Task: estimate the LAK with a full core hole on r²SCAN geometries result for an O atom (neighbours Zn at 2.03 Å (which has 5 O), In at 2.09 Å (3 O), In at 2.11 Å (5 O), Zn at 2.14 Å (4 O); 2.93 Å from the defect) at an O vacancy (charge 0; the missing O was bonded to 3 In and 1 Zn; nearest metals In at 1.2 Å, Zn at 2.1 Å, In at 2.3 Å, In at 3.1 Å and In at 3.2 Å) in amorphous oxide of In and Zn in the atomic ratio 1:2 (remark: such values missed their lab check; a learned potential made the glass; the structure isn't a minimum in HSE06).
Answer: shift of the onset of the O K-edge absorption (relative to the same atom without the defect) -0.44 eV and shift of the centroid of the O K-edge absorption (relative to the same atom without the defect) 0.11 eV

Task: estimate the r²SCAN with half a core hole result for an O atom (neighbours Ga at 1.82 Å (which has 4 O), Ga at 1.85 Å (4 O), Ga at 1.91 Å (4 O); 2.44 Å from the defect) at an O vacancy (charge +2; the missing O was bonded to 3 Ga; nearest metals Ga at 2.1 Å, Ga at 2.4 Å, Ga at 3.0 Å, Ga at 3.1 Å and Ga at 3.6 Å) in amorphous oxide of In and Ga in the atomic ratio 1:5 (remark: such values missed their lab check; a learned potential made the glass; includes a lasting rearrangement of the glass).
Answer: shift of the onset of the O K-edge absorption (relative to the same atom without the defect) 0.37 eV and shift of the centroid of the O K-edge absorption (relative to the same atom without the defect) -0.03 eV

Q: What does r²SCAN with half a core hole give for an O atom (neighbours Zn at 1.93 Å (which has 4 O), In at 2.03 Å (4 O), Zn at 2.05 Å (5 O), Zn at 2.08 Å (4 O); 2.42 Å from the defect) at an O vacancy (charge +2; the missing O was bonded to 2 In and 2 Zn; nearest metals In at 2.4 Å, In at 2.7 Å, Zn at 2.7 Å, Zn at 2.7 Å and Zn at 2.7 Å) in amorphous In-Zn oxide (In:Zn = 1:1) (remark: such values missed their lab check; a learned potential made the glass)?
A: The shift of the onset of the O K-edge absorption (relative to the same atom without the defect) is -0.17 eV and the shift of the centroid of the O K-edge absorption (relative to the same atom without the defect) is -0.39 eV.

Task: estimate the r²SCAN with a full core hole result for an O atom (neighbours Ga at 1.87 Å (which has 4 O), In at 2.11 Å (4 O), In at 2.12 Å (5 O); 3.29 Å from the defect) at an O vacancy (charge 0; the missing O was bonded to 3 In and 1 Ga; nearest metals In at 1.6 Å, In at 2.2 Å, In at 2.5 Å, Ga at 2.6 Å and Zn at 3.4 Å) in low-density amorphous structure of InGaZnO4 at 4.75 grams per cubic centimetre (remark: such values missed their lab check; a learned potential made the glass).
Answer: shift of the onset of the O K-edge absorption (relative to the same atom without the defect) -0.53 eV and shift of the centroid of the O K-edge absorption (relative to the same atom without the defect) 0.40 eV

Q: What does LAK with a full core hole on r²SCAN geometries give for an O atom (of a hydroxyl; neighbours Zn at 1.98 Å (which has 4 O), Zn at 2.07 Å (5 O), Zn at 2.40 Å (5 O); H at 0.977 Å; 0.98 Å from the defect) at interstitial H (charge +1; as a hydroxyl; nearest metals Zn at 2.4 Å, Zn at 2.5 Å, Zn at 2.6 Å, Zn at 2.8 Å and Zn at 2.8 Å) in amorphous oxide of Ga and Zn in the atomic ratio 1:5 (remark: such values missed their lab check; a learned potential made the glass)?
A: The shift of the onset of the O K-edge absorption (relative to the same atom without the defect) is 1.64 eV and the shift of the centroid of the O K-edge absorption (relative to the same atom without the defect) is 0.76 eV.

Task: estimate the r²SCAN with half a core hole result for an O atom (neighbours Ga at 1.90 Å (which has 4 O), Ga at 1.94 Å (4 O), Zn at 2.00 Å (4 O); 1.95 Å from the defect) at an O vacancy (charge +2; the missing O was bonded to 2 Ga and 1 Zn; nearest metals Zn at 1.8 Å, Ga at 2.1 Å, Ga at 2.6 Å, Zn at 3.0 Å and Ga at 3.3 Å) in amorphous oxide of Ga and Zn in the atomic ratio 2:1 (remark: such values missed their lab check; a learned potential made the glass).
Answer: shift of the onset of the O K-edge absorption (relative to the same atom without the defect) 0.09 eV and shift of the centroid of the O K-edge absorption (relative to the same atom without the defect) 0.15 eV

Task: estimate the r²SCAN with half a core hole result for an O atom (of a hydroxyl; neighbours In at 2.13 Å (which has 6 O), In at 2.19 Å (5 O), In at 2.30 Å (6 O); H at 1.000 Å; 1.0 Å from the defect) at interstitial H (charge +1; as a hydroxyl; nearest metals Ga at 2.5 Å, In at 2.6 Å, In at 2.6 Å, In at 2.9 Å and In at 2.9 Å) in amorphous In-Ga oxide (In:Ga = 1:2) (remark: such values missed their lab check; a learned potential made the glass; includes a lasting rearrangement of the glass).
Answer: shift of the onset of the O K-edge absorption (relative to the same atom without the defect) 1.78 eV and shift of the centroid of the O K-edge absorption (relative to the same atom without the defect) 1.86 eV